{"formula": "tetragonal Ag3CuTi4Zr4", "sg": "No. 107", "xc": "AM05", "DOS within ~0.4 eV of EF [states/eV per atom]": 0.938}